Computed values

a mean-field microkinetic model on RPBE//rev-vdW-DF2 (worse than guessing on published processes) run on thermal ALD of Mo on Mo(111) from MoO2Cl2, then H2O, doses: 10 Pa for 2 s then 100 Pa for 10 s, with 5 s purges (remark: this model missed its lab check; a real surface may go on oxidising; saturation is unsure, as dense layers rebuild the surface; etching; that may be false, as this functional puts deposition too far uphill; etching may be this functional's error) finished: net Mo growth per cycle (400 °C) = -3.8 atoms/nm²